DFT results

1. Ga2AlPAs2 (P3m1, trigonal), under uniaxial strain of -2.4% in the [0001] direction: PBE theoretical E_g^dir 0.732 eV
2. A-Gd2O3: PBEsol elastic stiffness c44 78.38 GPa, highest spin magnetic moment among all atomic sites 6.759 Bohr magnetons
3. SrPdZnGe2 (I-4m2), +3% uniaxial strain along [100], other dimensions held: PBE (remark: doubtful) DOS within ~0.2 eV of E_F 0.354 states/eV per atom, total energy per atom referenced to zero strain 6.218 meV per atom
4. TaSiCSn (Pmm2, orthorhombic), -1.5% strain along the [001] axis, no transverse cell relaxation: r²SCAN (remark: doubtful) average electron speed at the Fermi level 3.174 10⁵ m/s
5. Ti2Pt2AlP (R3m, rhombohedral): PET-OMat-S (machine-learned potential) average volume per atom 17 A^3/atom
6. BaCa2Fe6O12 (P-6, hexagonal): PBE+U unit cell dimension a 9.495 angstrom, unit cell dimension c 3.086 angstrom
7. Cs2AgYF6 (P4/mmm, tetragonal), P4/mmm ordering, 33% unlike pairs: PET-OMAD-S (machine-learned potential) average volume per atom 20 A^3/atom
8. ZrTe5, 2D form, biaxial strain ε_∥ = +2.4%: r²SCAN total energy per atom referenced to zero strain 10.82 meV per atom, avg. in-plane σ_2D (tension > 0) 1.488 N/m